{"compound": "sphalerite (zinc monosulfide)", "system": "substitutional K impurity at the Zn site, dopant-favourable growth limit, (Δμ_K, Δμ_Zn) = (-2.12, -1.79) eV with respect to the elements", "method": "r2SCAN with HSE06 band edges + a polaron self-interaction correction", "remark": "not converged with the cell's size; not checked against measurements", "formation energy with Fermi level at valence band top (charge 0) [eV]": 2.78}
{"compound": "B-Nb2O5", "space_group": "C2/c", "system": "Sr on Nb's site, in the growth that favours it most, with chemical potentials relative to the elements of -6.87 eV for Sr and -7.36 eV for Nb", "method": "r2SCAN with HSE06 band edges", "remark": "not checked against measurements", "formation energy with Fermi level at valence band top (charge -3) [eV]": 10.69, "formation energy with Fermi level in mid gap [eV]": 4.60}
{"compound": "MgZn7Se8", "space_group": "F-43m", "system": "Re(Mg), ordered alloy, μ(Re) = 0 eV, μ(Mg) = 0 eV, with μ = 0 for each pure element", "method": "r2SCAN with HSE06 band edges", "remark": "the defect may not keep this charge in a larger cell; an unsure finite-size correction; not checked against measurements", "formation energy with Fermi level at valence band top (charge +4) [eV]": 3.89}
{"compound": "alpha-antimony telluride", "system": "Sc(Sb), growth conditions chosen to minimise the dopant's formation energy, chemical potentials of -3.28 eV (Sc) and 0 eV (Sb) referenced to the elements", "method": "r2SCAN+rVV10 with HSE06 band edges", "remark": "an unsure finite-size correction; not checked against measurements", "formation energy with Fermi level at valence band top (charge 0) [eV]": 0.12, "formation energy with Fermi level in mid gap [eV]": 0.12}
{"compound": "monoclinic arsenic triselenide", "system": "Au(As), at the 4e position coordinated by 3 Se atoms, mean bond length 2.43 Å, optimal growth conditions for incorporation, with Au and As chemical potentials of -0.18 and -0.34 eV referenced to the pure elements", "method": "r2SCAN+rVV10 with HSE06 band edges", "remark": "not checked against measurements", "formation energy with Fermi level at valence band top (charge +2) [eV]": 0.78, "formation energy with Fermi level at valence band top (charge -1) [eV]": 2.19, "formation energy with Fermi level at valence band top (charge -2) [eV]": 3.60, "formation energy with Fermi level in mid gap [eV]": 1.20}
{"compound": "Pb2ZrTiO6 (PZT 50/50)", "space_group": "R3m", "system": "Co(Ti), growth conditions chosen to minimise the dopant's formation energy, chemical potentials of -1.77 eV (Co) and -8.05 eV (Ti) referenced to the elements", "method": "r2SCAN with HSE06 band edges", "remark": "not checked against measurements", "formation energy with Fermi level at valence band top (charge +2) [eV]": 1.11, "formation energy with Fermi level at valence band top (charge +1) [eV]": 0.93, "formation energy with Fermi level at valence band top (charge 0) [eV]": 1.53, "formation energy with Fermi level at valence band top (charge -1) [eV]": 2.41, "formation energy with Fermi level at valence band top (charge -2) [eV]": 4.43, "formation energy with Fermi level in mid gap [eV]": 0.47}
{"compound": "ZrSiO4", "space_group": "I41/amd", "system": "Ir on Si's site, with the pure elements as reservoirs", "method": "HSE06 hybrid DFT", "remark": "an unsure finite-size correction; a hybrid suits this metal reservoir poorly; not checked against measurements", "formation energy with Fermi level at valence band top (charge -5) [eV]": 34.65}
{"compound": "wurtzite cadmium sulfide", "system": "Ba(Cd), growth conditions chosen to minimise the dopant's formation energy, chemical potentials of -3.43 eV (Ba) and 0 eV (Cd) referenced to the elements", "method": "r2SCAN+rVV10 with HSE06 band edges", "remark": "not converged with the cell's size; not checked against measurements", "formation energy with Fermi level at valence band top (charge +1) [eV]": 2.22, "formation energy with Fermi level at valence band top (charge 0) [eV]": 1.25}
{"compound": "Bi3SbTe6", "space_group": "R-3m", "system": "Mg(i), ordered alloy, at the chemical-potential limit that minimizes the defect formation energy, μ_Mg = -1.83 eV referenced to the element", "method": "r2SCAN+rVV10 with HSE06 band edges", "remark": "a lower state may be missing; not checked against measurements", "formation energy with Fermi level at valence band top (charge +2) [eV]": 0.10, "formation energy with Fermi level in mid gap [eV]": 0.80}
{"compound": "MgZnO2", "space_group": "Pmc21", "system": "Pd on Mg's site, an ordered alloy, in the growth that favours it most, with chemical potentials relative to the elements of 0 eV for Pd and -4.76 eV for Mg", "method": "r2SCAN with HSE06 band edges", "remark": "the host itself is unstable; the chemical potentials are unsure; not checked against measurements", "formation energy with Fermi level at valence band top (charge +2) [eV]": -0.52, "formation energy with Fermi level at valence band top (charge +1) [eV]": 0.10, "formation energy with Fermi level at valence band top (charge 0) [eV]": 1.96, "formation energy with Fermi level at valence band top (charge -1) [eV]": 5.16, "formation energy with Fermi level at valence band top (charge -2) [eV]": 9.13, "formation energy with Fermi level in mid gap [eV]": 1.96}
{"compound": "ferroelectric lithium niobate", "system": "Cl(i), μi = μi(pure element) for every species", "method": "HSE06 hybrid DFT", "remark": "a lower state may be missing; not checked against measurements", "formation energy with Fermi level at valence band top (charge -1) [eV]": 7.09}
{"compound": "luzonite Ga3AlAs4", "space_group": "P-43m", "system": "Ge on Ga's site, an ordered alloy, in the growth that favours it most, with chemical potentials relative to the elements of -0.05 eV for Ge and -0.83 eV for Ga", "method": "r2SCAN with HSE06 band edges", "remark": "not checked against measurements", "formation energy with Fermi level at valence band top (charge +1) [eV]": -0.43, "formation energy with Fermi level at valence band top (charge -1) [eV]": 2.92, "formation energy with Fermi level in mid gap [eV]": 0.40}
{"compound": "InAlP2", "space_group": "P-4m2", "system": "Co(In), growth conditions chosen to minimise the dopant's formation energy, chemical potentials of -0.38 eV (Co) and -0.1 eV (In) referenced to the elements", "method": "r2SCAN with HSE06 band edges", "remark": "the defect may not keep this charge in a larger cell; not checked against measurements", "formation energy with Fermi level at valence band top (charge +2) [eV]": 2.17}
{"compound": "CdTe (cadmium telluride)", "system": "As(Cd), growth conditions chosen to minimise the dopant's formation energy, chemical potentials of 0 eV (As) and -1.02 eV (Cd) referenced to the elements", "method": "r2SCAN+rVV10 with HSE06 band edges + a polaron self-interaction correction", "remark": "not checked against measurements", "formation energy with Fermi level at valence band top (charge 0) [eV]": 1.51}
{"compound": "B1 lead selenide", "system": "Cu(i), at the chemical-potential limit giving the lowest formation energy, Δμ(Cu) = 0 eV (elemental reference)", "method": "r2SCAN+rVV10 with HSE06 band edges + a hydrogenic model with r2SCAN's band mass", "remark": "a lower state may be missing; not checked against measurements", "formation energy with Fermi level at valence band top (charge 0) [eV]": 1.23}
{"compound": "C-type scandium oxide", "system": "Ru(i), at the chemical-potential limit giving the lowest formation energy, Δμ(Ru) = 0 eV (elemental reference)", "method": "r2SCAN with HSE06 band edges", "remark": "a lower state may be missing; not checked against measurements", "formation energy with Fermi level at valence band top (charge +2) [eV]": -2.21, "formation energy with Fermi level at valence band top (charge +1) [eV]": 1.70, "formation energy with Fermi level at valence band top (charge 0) [eV]": 6.09, "formation energy with Fermi level in mid gap [eV]": 3.48}
{"compound": "rhombohedral bismuth selenide", "system": "C(i), at the chemical-potential limit giving the lowest formation energy, Δμ(C) = 0 eV (elemental reference)", "method": "r2SCAN+rVV10 with HSE06 band edges", "remark": "a lower state may be missing; not checked against measurements", "formation energy with Fermi level at valence band top (charge -2) [eV]": 5.78, "formation energy with Fermi level in mid gap [eV]": 4.19}
{"compound": "antimonselite (antimony selenide)", "system": "O(Se), Wyckoff position 4c, coordinated by 3 Sb at an average distance of 2.76 Å, most favourable growth conditions, Δμ_O = -2.42 eV and Δμ_Se = -0.48 eV relative to the elemental phases", "method": "r2SCAN+rVV10 with HSE06 band edges", "remark": "not checked against measurements", "formation energy with Fermi level at valence band top (charge +2) [eV]": 1.21}
{"compound": "rhombohedral bismuth telluride", "system": "Rh(Bi), growth conditions chosen to minimise the dopant's formation energy, chemical potentials of -0.8 eV (Rh) and -0.2 eV (Bi) referenced to the elements", "method": "r2SCAN+rVV10 with HSE06 band edges", "remark": "not checked against measurements", "formation energy with Fermi level at valence band top (charge 0) [eV]": 1.06, "formation energy with Fermi level in mid gap [eV]": 1.06}
{"compound": "HfZrO4", "space_group": "P21", "system": "Ti on Hf's site, an ordered alloy, in the growth that favours it most, with chemical potentials relative to the elements of -7.8 eV for Ti and -9.21 eV for Hf", "method": "r2SCAN with HSE06 band edges", "remark": "not checked against measurements", "formation energy with Fermi level at valence band top (charge -3) [eV]": 14.96, "formation energy with Fermi level at valence band top (charge -4) [eV]": 20.46}
{"compound": "silicon carbodiimide nitride", "space_group": "#41", "system": "erbium-for-carbon substitution, with chemical potentials relative to the elements of -5.01 eV for Er and 0 eV for C", "method": "r2SCAN with HSE06 band edges", "remark": "the host itself is unstable; the chemical potentials are unsure; not converged with the cell's size; the guest's 4f shell is frozen; not checked against measurements", "formation energy with Fermi level at valence band top (charge +2) [eV]": 2.24, "formation energy with Fermi level at valence band top (charge +1) [eV]": 3.92, "formation energy with Fermi level at valence band top (charge 0) [eV]": 5.65, "formation energy with Fermi level at valence band top (charge -1) [eV]": 8.48, "formation energy with Fermi level at valence band top (charge -2) [eV]": 12.82, "formation energy with Fermi level in mid gap [eV]": 5.59}
{"compound": "trigonal tellurium", "space_group": "P3121", "system": "Ag(i), at the chemical-potential limit giving the lowest formation energy, Δμ(Ag) = -0.12 eV (elemental reference)", "method": "r2SCAN+rVV10 with HSE06 band edges + a hydrogenic model with r2SCAN's band mass", "remark": "an unsure finite-size correction; a lower state may be missing; not checked against measurements", "formation energy with Fermi level at valence band top (charge 0) [eV]": 1.21}
{"compound": "alpha-beryllium oxide", "system": "Rh(Be), μi = μi(pure element) for every species", "method": "HSE06 hybrid DFT", "remark": "a hybrid suits this metal reservoir poorly; not checked against measurements", "formation energy with Fermi level at valence band top (charge -1) [eV]": 13.68, "formation energy with Fermi level at valence band top (charge -2) [eV]": 20.70, "formation energy with Fermi level at valence band top (charge -3) [eV]": 28.46}
{"compound": "c-boron nitride", "system": "Ca(B), growth conditions chosen to minimise the dopant's formation energy, chemical potentials of -1.61 eV (Ca) and -1.6 eV (B) referenced to the elements", "method": "r2SCAN with HSE06 band edges", "remark": "not converged with the cell's size; not checked against measurements", "formation energy with Fermi level at valence band top (charge -1) [eV]": 13.10, "formation energy with Fermi level in mid gap [eV]": 10.21}